Computed values

chalcopyrite BeSiP2 was studied in r2SCANh, where its volume per atom equals 17 Å3/atom.
Within r²SCAN, Ti3PtC [R-3c] is found to have a calculated density of 8.22 g/cm^3, an E_compound − E_competing phases of -33 meV/atom, a cohesive energy of 6.41 eV atom⁻¹ and a density of states at the Fermi level of 0.30 per eV per atom.
Within r²SCAN, hexagonal MgPb3 [P-6m2] is found to have a heat of formation of 0.0 eV atom⁻¹.
Within r²SCAN, tetragonal In2GeS [I-42d] is found to have a lattice thermal conductivity along the a axis at 300 K from the Boltzmann transport equation with r2SCAN of 8.14 W m⁻¹ K⁻¹, a component of the lattice thermal conductivity tensor along b at 300 K (DFT-r2SCAN, BTE) of 8.14 W m⁻¹ K⁻¹, a c-axis lattice thermal conductivity at 300 K from the Boltzmann transport equation with r2SCAN of 7.77 W m⁻¹ K⁻¹, a mean free path above which phonons carry half of the heat at 300 K (Boltzmann transport, r²SCAN) of 117.2 nm, a κL (avg., isotopically pure, 300 K, r2SCAN-BTE) of 8.12 W m⁻¹ K⁻¹ and a four-phonon scattering rate of heat-carrying phonons normalized to their total rate at 300 K (Boltzmann equation, r2SCAN functional) of 20.0 %.
Within r2SCAN+rVV10, tetragonal MgBeSe2 [I-42d] is found to have a K0 of 64 GPa.
orthorhombic Ba3Ga4 [Immm] was studied in r2SCAN+rVV10, where its calculated density equals 5.12 g/cm^3, its E_compound − E_competing phases equals 32 meV/atom, its cohesive energy equals 3.19 eV atom⁻¹ and its density of states at the Fermi level equals 0.83 per eV per atom.
Within r²SCAN, monoclinic Zr2TaC2 [C2/m] is found to have a volume per atom of 15 Å3/atom.
Within Boltzmann equation in the hybrid HSE06, Mg3NiO4 [Pm-3m] is found to have a fractional contribution of the wave-like channel to κph at T = 300 K (BTE, HSE06 force constants) of 1.71 % and a mean fractional phonon linewidth ⟨Γ/ω⟩ at T = 300 K from HSE06 of 0.9 %.
Within r²SCAN, cubic Ca2Ru2O7 [Fd-3m] is found to have a highest magnetic moment on any atom of 1.37 μB, a magnetisation μ0M of 0.00 T and an E(lowest non-FM order) − E(FM) of -134 meV per magnetic atom.
Within r²SCAN, orthorhombic Co5Cu [Amm2] is found to have a volume per atom of 11 Å3/atom.
Within G0W0 from r2SCAN, orthorhombic Bi2TiO5 [Cmc21] (start: r²SCAN, carriers: electrons) is found to have a me* (G0W0, lightest direction) of 0.37 m_0, an electron effective mass m* from one-shot GW along the axis of largest mass of 1.26 m_0, an assured electron DOS mass mde from one-shot GW of 0.56 m_0, an n-type Fermi surface complexity factor Nv*K* from G0W0 of 1 and an assured G₀W₀ conduction-band complexity factor of 1.
Within r2SCAN, for the best-conducting or the mean polarisation, hexagonal InNbS2 [P-6m2] (remark: above a zero of ε1 at 0.35 eV that is too damped to count) is found to have a lowest plasmon energy ħω_p (highest-conductivity or averaged polarization) of 19.44 eV.